DFT results

r2SCAN+rVV10 gives a lone nickel (Ni) atom on free-standing pristine monolayer 1H-MoS2, lattice stretched 4% in both in-plane directions (at the highest point of the minimum-energy path through the sheet) a sheet deformation energy of 2.36 eV. r2SCAN+rVV10 predicts that single Pt atom on freestanding 1H-MoSe2 monolayer with one Se vacancy in the top Se layer (at the highest point of the minimum-energy path through the sheet) has a sheet deformation energy of 4.79 eV. r2SCAN+rVV10 gives single Nb atom on freestanding pristine hexagonal bilayer SiO2 (at the highest point of the minimum-energy path through the sheet) a sheet deformation energy of 0.46 eV. r2SCAN+rVV10 gives single Co atom on freestanding InSe monolayer with one Se vacancy in the top Se layer (at the highest point of the minimum-energy path through the sheet) a sheet deformation energy of 0.76 eV. r2SCAN+rVV10 predicts that one Cr atom on free-standing monolayer 1H-WSe2 with one Se vacancy in the upper face (at the transition state for passing through) has a sheet deformation energy of 4.71 eV. r2SCAN+rVV10 gives single Ga atom on freestanding GaSe monolayer with one Se vacancy in the top Se layer (at the highest point of the minimum-energy path through the sheet) a sheet deformation energy of 3.09 eV. r2SCAN+rVV10 gives one Li atom on free-standing monolayer 1H-MoS2 with one S vacancy in the top face, under 2% biaxial tensile strain (at the highest point of the minimum-energy path through the sheet) a sheet deformation energy of 2.37 eV. r2SCAN+rVV10 gives one Zr adatom on unsupported graphene with a double vacancy whose 4 dangling bonds are each capped by one H (at the highest point of the minimum-energy path through the sheet) a sheet deformation energy of 3.29 eV. r2SCAN+rVV10 gives one Pd atom on a free-standing octahedral (1T) PtS2 monolayer missing one S atom from the upper face and a nearest S atom from the lower face (at the highest point of the minimum-energy path through the sheet) a sheet deformation energy of 2.68 eV. r2SCAN+rVV10 gives one Mo atom on free-standing monolayer 1H-MoS2 with two S vacancies, one in each face and as close as they can be (at the transition state for passing through) a sheet deformation energy of 3.84 eV. r2SCAN+rVV10 gives a lone platinum (Pt) atom on free-standing pristine monolayer 1H-MoS2, lattice stretched 2% in both in-plane directions (at the highest point of the minimum-energy path through the sheet) a sheet deformation energy of 6.26 eV. r2SCAN+rVV10 predicts that a lone copper (Cu) atom on free-standing pristine monolayer 1H-WSe2, lattice stretched 4% in both in-plane directions (at the highest point of the minimum-energy path through the sheet) has a sheet deformation energy of 2.27 eV. r2SCAN+rVV10 gives single Al atom on freestanding 1H-MoS2 monolayer with one S vacancy in the top S layer (at the highest point of the minimum-energy path through the sheet) a sheet deformation energy of 6.83 eV. r2SCAN+rVV10 gives one aluminum atom on an unsupported 1H-WSe2 monolayer with two neighbouring columns of selenium removed (at the highest point of the minimum-energy path through the sheet) a sheet deformation energy of 2.57 eV. r2SCAN+rVV10 predicts that one Co atom on free-standing pristine monolayer h-BN, at 2% biaxial tension (at the transition state for passing through) has a sheet deformation energy of 8.66 eV. r2SCAN+rVV10 gives Ag single atom on pristine 1H-phase MoS2 monolayer, free-standing (at the highest point of the minimum-energy path through the sheet) a sheet deformation energy of 7.63 eV. r2SCAN+rVV10 predicts that one Ag adatom on free-standing monolayer h-BN carrying a single Stone-Wales defect (at the highest point of the minimum-energy path through the sheet) (remark: the atom heals the defect) has a sheet deformation energy of 4.42 eV. r2SCAN+rVV10 gives one zinc atom on an unsupported hexagonal BN monolayer with a 21.8° tilt boundary of five- and seven-membered rings, with N-N bonds (at the highest point of the minimum-energy path through the sheet) a sheet deformation energy of 7.54 eV.